At the evGW0@r2SCAN level, Cu2 Mg1 S1 Se3 Si1 (space group P1) (P1 order with 50% unlike pairs) shows a calculated band gap of 1.78 eV.
At the DFT (PBEsol) level, beryllium zinc sulfide (Be$_{2}$Zn$_{5}$S$_{7}$) (space group R3m) (remark: without LO-TO splitting) shows a highest zone-center phonon frequency of 601 cm-1.
At the r2SCAN meta-GGA level, yttrium chromium carbide (Y$_{2}$Cr$_{2}$C$_{3}$) (space group C2/m) (+2% biaxial strain in the (001) plane) shows a calculated band gap of 0.00 eV.
At the r2SCAN meta-GGA level, intermetallic Sr$_{2}$AgAuBi$_{2}$ (space group P$\bar{4}$m2) (-1% uniaxial strain along [100]) shows a density of states within about 0.2 eV of the Fermi level of 0.055 states/eV per atom, an energy relative to the unstrained cell of 0.453 meV/atom and a uniaxial stress, positive in tension of -0.481 GPa.
According to DFT (PBEsol), intermetallic YRu$_{2}$Cu$_{3}$ (space group P6/mmm) has a bulk modulus of 164 GPa.
At the PET-OMAD-S (machine-learned potential) level, AlB2-type NbB$_{2}$ (space group P6/mmm) (+6.75% shear strain between [1-100] and [11-20]) shows an energy relative to the unstrained cell of 27.68 meV/atom and a shear stress of 14.41 GPa.
According to vdW-DF2, Al3 Ga5 Se5 Te3 (space group P3m1) (+3.6% shear strain between [11-20] and [1-100]) has a calculated band gap of 0.21 eV.
According to EAM (force field), intermetallic Ti$_{2}$W$_{5}$ (space group C2/m) (-1.6% uniaxial strain along [010]) has an energy relative to the unstrained cell of 3.795 meV/atom and a uniaxial stress, positive in tension of -4.649 GPa.